DFT results

DFT-PBE gives the (010) surface of Si4TaTi (space group Amm2, no. 38) (5.3 Å thick layer) a surface energy of 1.9 J/m2.

PBE+D3(BJ) gives the (11-20) surface of Cs2F6Sn (space group P-3m1, no. 164) (9.4 Å thick layer) (remark: doubtful: it includes the strain energy of another functional's geometry) a surface energy of 0.4 J/m2.

DFT-PBEsol gives the (11-20) surface of CoFe (space group P-6m2, no. 187) (4.8 Å thick layer) (remark: doubtful) a surface energy of 3.8 J/m2.

MACE-MPA-0 (machine-learned potential) gives the (110) surface of HfWCo (space group Fmmm) (6.4 Å film) a surface energy of 2.2 J/m2.

DFT-PBEsol gives the (010) surface of Mg3Se2S (space group Cmc21) (10.8 Å film) a surface energy of 0.5 J/m2.

WC gives the (110) surface of chalcopyrite As2MgSi (6.3 Å thick layer) (remark: doubtful: it includes the strain energy of another functional's geometry) a surface energy of 0.7 J/m2.

DFT-PBE predicts that the (010) surface of GeNiPdSi (space group Pmc21, no. 26) (5.9 Å thick layer) has a surface energy of 1.5 J/m2.

PET-MAD-S 1.6 (machine-learned potential) gives the (0001) surface of beta-Sn3N4 (space group P63/m) (3.5 Å film) a surface energy of 0.9 J/m2.

WC gives the (001) surface of PdSe2 (space group Pa-3) (12.4 Å film) (remark: doubtful: it includes the strain energy of another functional's geometry) a surface energy of 0.4 J/m2.

rigid-ion Morse (force field) gives the (001) surface of O5Sn2Zn (space group Cmcm, no. 63) (10.4 Å thick layer) a surface energy of 2.0 J/m2.

PET-MAD-S 1.6 (machine-learned potential) predicts that the (001) surface of Ta2TiGe2Si4 (space group C222) (20.1 Å film) has a surface energy of 2.4 J/m2.

DFT-PBEsol predicts that the (001) surface of NbSi6Ta2 (space group C222, no. 21) (6.6 Å thick layer) has a surface energy of 2.6 J/m2.